DFT (r2SCAN) predicts that MgTaCo6 [No. 123] has a B_0 of 181 GPa.